| Crystal | System | Method | Remark | Result |
|---|---|---|---|---|
| bare Cu(111) | reaction [C6H5N]H* + Ru(EtCp)(NC4H4) → [C6H5N]Ru(NC4H4)* + EtCpH (Ru(EtCp)(NC4H4) = (ethylcyclopentadienyl)(pyrrolyl)ruthenium) at a full inhibitor layer of aniline (bound by aniline → C6H6N* + ½ H2; 5.4 per nm²), less one molecule per cell,, 1.48 nm² cell | rev-vdW-DF2//r²SCAN+rVV10 | not checked against measurements; a lower path may exist; from a constrained structure, not a true saddle | transition-state energy (relative to the separated reactants) 5.54 eV; activation barrier (from the adsorbed state) 6.07 eV |
| bare ruthenium(0001) | reaction HfCl4 → HfCl3* + Cl* at a full inhibitor layer of (dimethylamino)dimethyl(3,3,3-trifluoropropyl)silane (bound by SiMe2(C2H4CF3)(NMe2) → SiC7H15NF3* + ½ H2; 1.9 per nm²), less one molecule per cell,, 1.57 nm² surface unit cell | r²SCAN+rVV10 | not checked against measurements; an unconfirmed saddle; the inhibitors move aside, over an unknown barrier | transition-state energy (relative to the separated reactants) -2.79 eV; activation barrier (from the adsorbed state) 0.41 eV; shift of the transition-state energy by the inhibitor (inhibited less uninhibited surface, each at its best site) 0.03 eV |
| amorphous HfO$_2$ with 6.7×10¹⁴ OH/cm² | reaction [C2H2N3]* + HfCp(NMe2)3 → NMe2* + [C2H2N3]Hf(C5H5)(NMe2)2* (HfCp(NMe2)3 = (cyclopentadienyl)tris(dimethylamido)hafnium) at a full inhibitor layer of 1,2,4-triazole (bound by triazole + OH* → C2H2N3* + H2O; 4.2 per nm²), less one molecule per cell,, 1.19 nm² surface unit cell | optB88-vdW//r²SCAN+rVV10 | not checked against measurements; an unconfirmed saddle; one patch of a glass that a learned potential made | transition-state energy (relative to the separated reactants) 0.25 eV; activation barrier (from the adsorbed state) 1.47 eV |
| clean (100) surface of TiN | reaction MoO2Cl2 → MoO2Cl* + Cl* at a full inhibitor layer of benzaldehyde (bound by benzaldehyde → benzaldehyde*; 2.2 per nm²), 1.78 nm² surface unit cell | r²SCAN+rVV10 | not checked against measurements; from a constrained structure, not a true saddle; the inhibitors move aside, over an unknown barrier | transition-state energy (relative to the separated reactants) -2.88 eV; shift of the transition-state energy by the inhibitor (inhibited less uninhibited surface, each at its best site) 1.07 eV |
| bare Mo(110) | reaction MoF6 → MoF5* + F* at a full inhibitor layer of acetylacetone (enol) (bound by Hacac → C5H7O2* + ½ H2; 3.3 per nm²), 1.54 nm² cell | optB88-vdW//r²SCAN+rVV10 | not checked against measurements | transition-state energy (relative to the separated reactants) 0.22 eV; shift of the transition-state energy by the inhibitor (inhibited less uninhibited surface, each at its best site) 2.96 eV |
| bare cobalt(0001) | reaction Ru(tmm)(CO)3 → C7H5O3Ru* + H* (by C-H scission; Ru(tmm)(CO)3 = tricarbonyl(trimethylenemethane)ruthenium) at a full inhibitor layer of butanal (bound by butanal → C4H7O* + ½ H2; 6.1 per nm²), 1.47 nm² surface unit cell | optB88-vdW//r²SCAN+rVV10 | not checked against measurements; a structure isn't fully relaxed; from a constrained structure, not a true saddle; the inhibitors move aside, over an unknown barrier | transition-state energy (relative to the separated reactants) 4.35 eV; activation barrier (from the adsorbed state) 4.85 eV; shift of the transition-state energy by the inhibitor (inhibited less uninhibited surface, each at its best site) 6.31 eV |
| a-Si$_3$N$_4$ with an areal density of 4.3 per nm² for NH$_2$ and 4.3 per nm² for NH | reaction N-H* + Hf(NMe2)4 → N-Hf(NMe2)3* + HNMe2 (Hf(NMe2)4 = tetrakis(dimethylamido)hafnium) at a full inhibitor layer of 1,2-ethanedithiol (bound by ethanedithiol + NH2* → C2H5S2* + NH3; 3.4 per nm²), 1.16 nm² surface unit cell | HSE06-D3(BJ)//r²SCAN+rVV10 | not checked against measurements; an unconfirmed saddle; its edge-sharing tetrahedra may be unusually reactive; one patch of a glass that a learned potential made; the reference layer relaxed to a lower form; the slab has a lower form | transition-state energy (relative to the separated reactants) 1.32 eV; activation barrier (from the adsorbed state) 2.16 eV; shift of the transition-state energy by the inhibitor (inhibited less uninhibited surface, each at its best site) 2.24 eV |
| bare tungsten(110) | reaction AlEt3 → C6H14Al* + H* (by C-H scission; AlEt3 = triethylaluminium) at a full inhibitor layer of butanethiol (bound by BuSH → C4H9S* + ½ H2; 6.1 per nm²), less one molecule per cell,, 1.48 nm² surface unit cell | optB88-vdW//r²SCAN+rVV10 | not checked against measurements; from a constrained structure, not a true saddle; the inhibitors move aside, over an unknown barrier; the reference layer relaxed to a lower form; the top may be a constrained point on the way into the layer | transition-state energy (relative to the separated reactants) 0.71 eV; shift of the transition-state energy by the inhibitor (inhibited less uninhibited surface, each at its best site) 2.45 eV |
| dried non-crystalline SiO$_2$ featuring exposed, strained Si sites and free OH groups at an areal density of 1.4 nm⁻² | reaction Ru(EtCp)2 → RuC14H17* + H* (Ru(EtCp)2 = bis(ethylcyclopentadienyl)ruthenium) at a full inhibitor layer of aniline (bound by aniline → C6H6N* + H*; 1.4 per nm²), less one molecule per cell,, 1.45 nm² surface unit cell | ωB97M-V//r²SCAN+rVV10 | not checked against measurements; an unconfirmed saddle; one patch of a glass that a learned potential made; the slab has a lower form | transition-state energy (relative to the separated reactants) -0.30 eV |
| amorphous Al2O3 with 7.2 OH per nm² | reaction O-H* + MoCl5 → O-MoCl4* + HCl at a full inhibitor layer of benzoic acid (bound by PhCOOH + OH* → C7H5O2* + H2O; 4.5 per nm²), 1.11 nm² cell | HSE06-D3(BJ)//r²SCAN+rVV10 | not checked against measurements; from a constrained structure, not a true saddle; one patch of a glass that a learned potential made; the slab has a lower form | transition-state energy (relative to the separated reactants) 4.15 eV; shift of the transition-state energy by the inhibitor (inhibited less uninhibited surface, each at its best site) 5.60 eV |
| bare rhodium(111) | reaction Hf(NMe2)4 → Hf(NMe2)3* + NMe2* (Hf(NMe2)4 = tetrakis(dimethylamido)hafnium) at a full inhibitor layer of butanethiol (bound by BuSH → C4H9S* + ½ H2; 7.0 per nm²), less one molecule per cell,, 0.99 nm² surface unit cell | optB88-vdW//r²SCAN+rVV10 | not checked against measurements; a surface atom is drawn up, over an unknown barrier; from a constrained structure, not a true saddle; its electronic state is in doubt; r2SCAN+rVV10's magnetism here may be an artefact; the reference layer relaxed to a lower form | transition-state energy (relative to the separated reactants) 5.25 eV; activation barrier (from the adsorbed state) 6.14 eV; shift of the transition-state energy by the inhibitor (inhibited less uninhibited surface, each at its best site) 7.79 eV |
| wurtzite CoO(0001) with 5.7 bridging OH per nm² (a model of cobalt's native oxide) | reaction O-H* + Ru(tmm)(CO)3 → O-Ru(CO)3(tmm·H)* (Ru(tmm)(CO)3 = tricarbonyl(trimethylenemethane)ruthenium) at a full inhibitor layer of butanethiol (bound by BuSH + OH* → C4H9S* + H2O; 5.7 per nm²), less one molecule per cell,, 1.40 nm² cell | HSE06-D3(BJ)//r²SCAN+rVV10 | not checked against measurements; a higher saddle may lie on the way; from a constrained structure, not a true saddle | transition-state energy (relative to the separated reactants) 2.82 eV; activation barrier (from the adsorbed state) 3.28 eV; shift of the transition-state energy by the inhibitor (inhibited less uninhibited surface, each at its best site) 2.45 eV |
| bare iridium(111) | reaction MoO2Cl2 → MoO2Cl* + Cl* at a full inhibitor layer of (dimethylamino)trimethylsilane (bound by SiMe3(NMe2) → SiC5H14N* + ½ H2; 1.9 per nm²), less one molecule per cell,, 1.59 nm² surface unit cell | optB88-vdW//r²SCAN+rVV10 | not checked against measurements | transition-state energy (relative to the separated reactants) -2.08 eV; shift of the transition-state energy by the inhibitor (inhibited less uninhibited surface, each at its best site) -0.27 eV; reaction energy (from the separated reactants to the adsorbed products) -2.16 eV |
| hydroxylated rutile SnO2(110), with 4.7 terminal OH and 4.7 bridging OH per nm² | reaction O-H* + MoF6 → O-MoF5* + HF, 1.29 nm² cell | HSE06-D3(BJ)//r²SCAN+rVV10 | r2SCAN+rVV10 missed its lab check on barriers; a lower path may exist; a proton moves first, over the path's highest saddle; other bonds change too; sensitive to the slab's thickness | transition-state energy (relative to the separated reactants, after a proton's move) -1.08 eV |
| hydroxylated (0001) surface of wurtzite ZnO with 5.6 bridging OH groups per nm² | reaction [C6H6N]* + HfCl4 → Cl* + [C6H6N]HfCl3 at a full inhibitor layer of aniline (bound by aniline + OH* → C6H6N* + H2O; 4.9 per nm²), less one molecule per cell,, 1.44 nm² surface unit cell | rev-vdW-DF2//r²SCAN+rVV10 | not checked against measurements; from a constrained structure, not a true saddle; the constraint may raise the top; the polar slab has an unscreened field | transition-state energy (relative to the separated reactants) 0.86 eV; activation barrier (from the adsorbed state) 1.34 eV |
| a-MoO$_3$ surface (4.1 OH nm⁻²) representing the native oxide of molybdenum | reaction O-H* + Ru(tmm)(CO)3 → O-Ru(CO)3(tmm·H)* (Ru(tmm)(CO)3 = tricarbonyl(trimethylenemethane)ruthenium) at a full inhibitor layer of aniline (bound by aniline + OH* → C6H6N* + H2O; 2.7 per nm²), 1.46 nm² surface unit cell | rev-vdW-DF2//r²SCAN+rVV10 | not checked against measurements; a surface atom is drawn up, over an unknown barrier; from a constrained structure, not a true saddle; one patch of a glass that a learned potential made | transition-state energy (relative to the separated reactants) 0.70 eV; activation barrier (from the adsorbed state) 1.40 eV; shift of the transition-state energy by the inhibitor (inhibited less uninhibited surface, each at its best site) 0.52 eV |
| Ge(100)-2×1:H, with a single H on every dimer atom | reaction MoOCl4 → MoOCl3* + Cl*, 1.28 nm² surface unit cell | HSE06-D3(BJ)//r²SCAN+rVV10 | r2SCAN+rVV10 missed its lab check on barriers; the saddle may be that of another motion | transition-state energy (relative to the separated reactants) -0.47 eV |